DFT results

1. Ni5Pt3GeSi3 (space group Pm, monoclinic): r²SCAN+SOC density of states within about 0.4 eV of the Fermi level 0.228 states/eV per atom
2. ZnRh2Ba (space group R-3m, rhombohedral): HISS density of states within about 0.4 eV of the Fermi level 0.299 states/eV per atom
3. RuZr5 (space group P4/mmm, tetragonal), Y(Zr) (site 3 of 3), 1 in every 20 substituted: BEEF-vdW density of states within about 0.4 eV of the Fermi level 1.184 states/eV per atom
4. RuCoCu2 (space group P4/mmm), Pt substituting for Co, 1 in 9: r2SCAN meta-GGA density of states within about 0.4 eV of the Fermi level 0.742 states/eV per atom, spin polarisation near the Fermi level -15.82 %, net spin moment of the cell 28.16 μB, largest spin moment on one atom 2.069 μB
5. Ga2Pt9Ta (space group P4/mmm, tetragonal), Si(Ga), 1 in every 8 substituted: r2SCAN meta-GGA density of states within about 0.4 eV of the Fermi level 0.382 states/eV per atom
6. CoTiSi (space group P4/nmm, tetragonal): DFT-LDA (remark: doubtful: the average over energy may be far from the value at the Fermi level itself, and can even change the other way) density of states within about 0.4 eV of the Fermi level 0.758 states/eV per atom
7. ZnTiSc2N (space group P2/m, monoclinic), Ga(Zn), 1 in every 6 substituted: WC density of states within about 0.4 eV of the Fermi level 0.577 states/eV per atom
8. Si4CGe3 (space group Pmm2, orthorhombic), Bi(Si) (site 8 of 8), 6.25% Bi doping: HSE06 hybrid DFT density of states within about 0.4 eV of the Fermi level 0.062 states/eV per atom